| Crystal | System | Method | Remark | Thermochemical reaction threshold ΔE(0 K) [eV] |
|---|---|---|---|---|
| gas-phase dissociative electron attachment e⁻ + SiH3(OPh) → SiH2(OPh)⁻ + H | - | PBE0-D3(BJ)//ωB97X-D3(BJ) | not checked against measurements | 2.09 |
| dissociative electron attachment to gas-phase CdBr yielding Br⁻ and Cd | - | PBE0-D3(BJ)//ωB97X-D3(BJ) | not checked against measurements | -1.66 |
| OH⁺ + Co + 2e⁻ fragmentation channel of gas-phase Co(OH) under electron ionization | - | CCSD(T)//ωB97X-D3(BJ) | not checked against measurements | 16.69 |
| the gas-phase dissociative ionization e⁻ + GeHF2Cl → GeF2Cl⁺ + H + 2 e⁻ | - | B2GP-PLYP-D3(BJ)//ωB97X-D3(BJ) | not checked against measurements | 12.84 |
| the gas-phase ion-pair formation e⁻ + acac → CH3C(O)CHCO⁻ + CH3⁺ + e⁻ | parent molecule: the neutral radical of the acetylacetonato ligand | B2GP-PLYP-D3(BJ)//ωB97X-D3(BJ) | not checked against measurements | 10.12 |
| gas-phase dissociative ionization e⁻ + GeH3(SiMe3) → GeH3⁺ + SiMe3 + 2 e⁻ | - | CCSD(T)//ωB97X-D3(BJ) | not checked against measurements | 11.24 |
| gas-phase dissociative electron attachment e⁻ + SiMe3(OH) → SiMe2(OH) + CH3⁻ | - | r2SCAN-D4//ωB97X-D3(BJ) | not checked against measurements | 3.78 |
| the gas-phase ion-pair formation e⁻ + Zr(OEt)4 → Zr(OEt)3⁺ + OEt⁻ + e⁻ | - | r2SCAN-D4//ωB97X-D3(BJ) | not checked against measurements | 8.80 |
| electron-impact ion-pair formation from gas-phase NbOF2 giving NbF2⁺ and O⁻ | - | ωB97M-V//ωB97X-D3(BJ) | not checked against measurements; unsure, as CCSD(T) disagrees | 13.59 |
| gas-phase dissociative electron attachment e⁻ + i-C3F7 → C3F6⁻ + F | parent molecule: heptafluoroisopropyl radical | B2GP-PLYP-D3(BJ)//ωB97X-D3(BJ) | not checked against measurements | 2.51 |
| gas-phase dissociative ionization e⁻ + Zr(SiMe3)Cl3 → Zr(SiMe3)Cl2 + Cl⁺ + 2 e⁻ | - | PBE0-D3(BJ)//ωB97X-D3(BJ) | not checked against measurements | 18.21 |
| dissociative electron attachment to gas-phase SiF2(NH2) yielding SiF(NH2)⁻ + F | - | ωB97M-V//ωB97X-D3(BJ) | not checked against measurements | 4.75 |
| gas-phase dissociative electron attachment e⁻ + YH(OMe)2 → YH(OMe)⁻ + OCH3 | - | ωB97M-V//ωB97X-D3(BJ) | not checked against measurements | 4.18 |
| AsH2⁺ formation from gas-phase AsH2I (e⁻ + AsH2I → AsH2⁺ + I + 2e⁻) | - | ωB97M-V//ωB97X-D3(BJ) | not checked against measurements | 11.26 |
| gas-phase ion-pair formation e⁻ + RhCp(PMe3) → Rh(PMe3)⁺ + Cp⁻ + e⁻ | - | ωB97M-V//ωB97X-D3(BJ) | not checked against measurements; a ground state's spin is unsure | 7.21 |
| the gas-phase dissociative ionization e⁻ + Ru(CO)3(OH2) → Ru(CO)3⁺ + H2O + 2 e⁻ | - | ωB97M-V//ωB97X-D3(BJ) | not checked against measurements; far from the other functionals | 8.07 |
| dissociative ionization of gaseous WO(NH2)2 into W(NH2)2 + O⁺ + 2 e⁻ by electron impact | - | ωB97M-V//ωB97X-D3(BJ) | not checked against measurements; a ground state's spin is unsure | 21.79 |
| dissociative electron capture by gaseous SnCl3(OSiH3) to give SnCl2(OSiH3) + Cl⁻ | - | r2SCAN-D4//ωB97X-D3(BJ) | not checked against measurements | -0.06 |
| gas-phase dissociative ionization e⁻ + MoO2Cl2(NMe3) → MoO2Cl(NMe3)⁺ + Cl + 2 e⁻ | - | B2GP-PLYP-D3(BJ)//ωB97X-D3(BJ) | not checked against measurements | 10.25 |
| electron-impact ion-pair formation from gas-phase AlCl3(AsH3) giving AlCl2(AsH3)⁺ and Cl⁻ | - | PBE0-D3(BJ)//ωB97X-D3(BJ) | not checked against measurements | 7.92 |
| gas-phase dissociative electron attachment e⁻ + NMe2Pr → nPr + NMe2⁻ | parent molecule: N,N-dimethylpropylamine | r2SCAN-D4//ωB97X-D3(BJ) | not checked against measurements | 2.46 |
| dissociative ionization of gaseous TaCl3I into TaCl2I + Cl⁺ + 2 e⁻ by electron impact | - | PBE0-D3(BJ)//ωB97X-D3(BJ) | not checked against measurements; a ground state's spin is unsure | 17.42 |
| the gas-phase dissociative ionization e⁻ + CoMe2 → CoMe + CH3⁺ + 2 e⁻ | - | PBE0-D3(BJ)//ωB97X-D3(BJ) | not checked against measurements | 12.11 |
| the gas-phase dissociative ionization e⁻ + GaCl3(thf) → GaCl3 + THF⁺ + 2 e⁻ | thf: tetrahydrofuran | r2SCAN-D4//ωB97X-D3(BJ) | not checked against measurements | 10.13 |
| gas-phase ion-pair formation e⁻ + APTES → CH3CH2OSi(CH2CH2)(OCH2CH3)2⁻ (rearranged) + CH2NH2⁺ + e⁻ | parent molecule: (3-aminopropyl)triethoxysilane | PBE0-D3(BJ)//ωB97X-D3(BJ) | not checked against measurements | 9.07 |
| the gas-phase ion-pair formation e⁻ + HfCl3I → HfCl3⁺ + I⁻ + e⁻ | - | ωB97M-V//ωB97X-D3(BJ) | not checked against measurements | 8.45 |
| the gas-phase ion-pair formation e⁻ + TeO2Cl2 → TeO2Cl⁺ (rearranged) + Cl⁻ + e⁻ | - | CCSD(T)//ωB97X-D3(BJ) | not checked against measurements | 8.21 |
| electron-impact ion-pair formation from gas-phase VI4 giving VI3⁺ and I⁻ | - | B2GP-PLYP-D3(BJ)//ωB97X-D3(BJ) | not checked against measurements; spin-contaminated | 7.45 |
| gas-phase dissociative electron attachment e⁻ + TaF4(NHMe) → TaF4 + NHMe⁻ | - | B2GP-PLYP-D3(BJ)//ωB97X-D3(BJ) | not checked against measurements | 3.76 |
| gas-phase dissociative ionization e⁻ + Si(NMe2)(OMe)2 → Si(NMe2)(OMe)⁺ + OCH3 + 2 e⁻ | - | PBE0-D3(BJ)//ωB97X-D3(BJ) | not checked against measurements | 10.61 |
| gas-phase dissociative electron attachment e⁻ + AlMe(acac) → AlMe + acac⁻ | acac: acetylacetonato | PBE0-D3(BJ)//ωB97X-D3(BJ) | not checked against measurements | 1.42 |
| the gas-phase dissociative ionization e⁻ + NHMe → CH2=NH⁺ + H + 2 e⁻ | parent molecule: methylaminyl radical | r2SCAN-D4//ωB97X-D3(BJ) | not checked against measurements | 11.14 |